Calculated properties

Within RPBE, Cu8Si (copper silicide) (#225) (compare: mixture) is found to have a band gap in RPBE of 0.00 eV.

Within RPBE, ordered MnHg0.5Cd0.5 (#139) (compare: mixture) is found to have a band gap in RPBE of 0.00 eV.

Within RPBE, ThNi2Ir3 (P6/mmm) (compare: mixture) is found to have a band gap in RPBE of 0.00 eV.

Within RPBE, NiZn3 intermetallic (#221) (compare: mixture) is found to have a band gap in RPBE of 0.00 eV.